According to MACE-MPA-0 (machine-learned potential), orthorhombic NbCa2N3 (Cmc2_1) has an E_form of -1.24 eV atom⁻¹.
At the PET-MAD-S 1.6 (machine-learned potential) level, a (010)-oriented surface of monoclinic CuFrAs (C2/m) (4.1 Å thick film) shows a surface energy per unit area of 0.62 J m⁻².
According to HSE06+D3(BJ), chromium at the molybdenum position (site 1 of 2) in trigonal Mo2TiWS8 (P3m1) (1-in-6 replacement) has a D(E) averaged from about 0.4 eV below to about 0.4 eV above EF of 0.089 states/eV per atom.
At the DFT-LDA level, Zr2InN (P21/m) shows a D(E) averaged from about 0.4 eV below to about 0.4 eV above EF of 0.529 states/eV per atom.
At the r2SCAN+SOC level, ruthenium at the iridium position (site 1 of 2) in tetragonal Al2NiIr2MnTi2 (P-4m2) (1-in-8 replacement) shows a D(E) averaged from about 0.4 eV below to about 0.4 eV above EF of 0.440 states/eV per atom.
At the HSE03 level, the (10-10) surface of ThPtIn (P-62m) (19.5 Å film) shows a D(E) averaged from about 0.2 eV below to about 0.2 eV above EF of 0.526 states/eV per atom.
At the rVV10 level, monoclinic NiCl2 (P2_1/c) (remark: doubtful: it relaxed to a cell whose proportions differ from the given one's by over 8%) shows a calculated band gap of 0.07 eV. In the lab, NiCl2 (phase not stated) shows a band gap of 4.7 eV (charge-transfer gap).
According to r2SCAN meta-GGA, a (101)-oriented surface of tetragonal RhW (P4/mmm) (6.7 Å thick film) has a D(E) averaged from about 0.2 eV below to about 0.2 eV above EF of 0.850 states/eV per atom.
According to HSE06 hybrid DFT, a neutral vacant tin site (site 1 of 6) in rhombohedral Sn6GeSi3 (R3m) (supercell of 30 atoms) (remark: doubtful: a label or description may not fit the structure that was computed) has a D(E) averaged from about 0.4 eV below to about 0.4 eV above EF of 0.225 states/eV per atom.
According to r2SCAN+D3(BJ), a neutral vacant sulfur site (next to 1 Sb) in triclinic HSbS2 (P-1) (supercell of 32 atoms) (remark: doubtful: the result may have an error that comes from the set-up or the analysis) has an average nearest-neighbor outward relaxation at the defect site of -0.312 Å.
At the DFT-LDA level, a neutral vacant sulfur site in tetragonal CaSO4 (I4_1/a) (supercell of 24 atoms) shows a calculated largest eigenvalue gap in the neighborhood of the Fermi level of 3.060 eV and a calculated energy gap between occupied and unoccupied states of 0.000 eV.
At the r2SCAN+D3(BJ)-ATM level, strontium at the calcium position in monoclinic RhLa2CaBa (P2/m) (1-in-6 replacement) shows an energy of substitution of 0.22 eV.
At the HSE12s level, the neutral tin self-interstitial in tetragonal SnIn4Mg4 (I4/mmm) (supercell of 27 atoms) shows a D(E) averaged from about 0.4 eV below to about 0.4 eV above EF of 0.349 states/eV per atom.
According to r2SCAN meta-GGA, neutral gold on the yttrium site in trigonal CuAgAuY3Mg3 (P3) (supercell of 27 atoms) has a D(E) averaged from about 0.4 eV below to about 0.4 eV above EF of 0.702 states/eV per atom.
At the DFT (PBEsol) level, a film, in (100) orientation, of Al4Cu2Co (approximately 12 Å thick, indexed in the ordered unit cell, with Mg on the outermost Al sites) shows a D(E) averaged from about 0.2 eV below to about 0.2 eV above EF of 0.554 states/eV per atom.
At the HSE06 hybrid DFT level, a (001)-oriented surface of orthorhombic IrTaSi (Pnma) (7.3 Å thick film) (remark: doubtful: it includes the strain energy of another functional's geometry) shows a surface energy per unit area of 3.23 J m⁻².
According to r2SCAN meta-GGA, a neutral vacant oxygen site (site 3 of 3) in tetragonal TaZrAlO6 (P4_2nm) (supercell of 36 atoms) has an average nearest-neighbor outward relaxation at the defect site of -0.069 Å and a displacement d_max of the most displaced host atom of 0.408 Å.
According to BEEF-vdW, a (010)-oriented surface of orthorhombic NiPt6Co2 (Fmmm) (22.5 Å thick film) has a magnetic moment of 0.77 μ_B/atom.
At the HSE06 hybrid DFT level, a (100)-oriented surface of monoclinic Mo10W (C2/m) (9.5 Å thick film) (remark: doubtful: it includes the strain energy of another functional's geometry) shows a surface energy per unit area of 3.51 J m⁻².
At the HSE06+D3 level, SeO2 (Pmc21) shows a calculated band gap of 5.18 eV.
According to HISS, AgCuF3 (Pnma) has a maximum atom-resolved spin moment of 0.892 μB.
According to DFT (PBEsol), neutral aluminum on the copper site (next to 3 Ag and 9 Cu) in trigonal Al3Cu2Ag3 (P3m1) (32-atom supercell, referenced to the pure elements) has a formation energy E_f of -0.90 eV.
According to r2SCAN meta-GGA, a (001)-oriented surface of tetragonal Al2Ti (I4_1/amd) (18.1 Å thick film) has a calculated band gap of 0.00 eV.
According to AM05, gallium at the tin position (site 2 of 2) in tetragonal Sn3Mg (I4/mmm) (1-in-24 replacement) has a D(E) averaged from about 0.4 eV below to about 0.4 eV above EF of 0.487 states/eV per atom.
At the r2SCAN+rVV10 level, Mg2InY3Zn3 (Amm2) shows a D(E) averaged from about 0.4 eV below to about 0.4 eV above EF of 0.578 states/eV per atom.
According to r2SCAN meta-GGA, indium at the tin position in monoclinic Sn2NbS6 (C2/m) (1-in-12 replacement) (remark: doubtful: the cells may differ in a second way, such as a distortion that only some of them made, so their differences needn't come from the stated change) has a D(E) averaged from about 0.4 eV below to about 0.4 eV above EF of 0.235 states/eV per atom.
At the r2SCAN meta-GGA level, a (001)-oriented surface of orthorhombic TiGdO3 (8.0 Å thick film) (remark: doubtful: it includes the strain energy of another functional's geometry) shows a surface energy per unit area of 1.23 J m⁻².
At the HISS level, tetragonal Ba2In4GeSn3 (P-4m2) shows a D(E) averaged from about 0.4 eV below to about 0.4 eV above EF of 0.273 states/eV per atom.
According to TPSS, trigonal PbB2O3F2 (P31m) has an electron effective mass of 0.95 mₑ.
At the SOGGA level, a (110) film of AgCu3 (about 8 Å thick ({100} on the underlying cubic axes)) (remark: doubtful) shows a D(E) averaged from about 0.2 eV below to about 0.2 eV above EF of 0.360 states/eV per atom.
At the DFT-LDA level, orthorhombic In5P2As3 (F222) shows a calculated energy gap between occupied and unoccupied states of 0.000 eV.
At the vdW-DF-C09 level, neutral manganese on the palladium site in tetragonal MnPdSrGe2 (I-4m2) (supercell of 25 atoms) shows a D(E) averaged from about 0.4 eV below to about 0.4 eV above EF of 0.608 states/eV per atom and a maximum atom-resolved spin moment of 3.367 μB.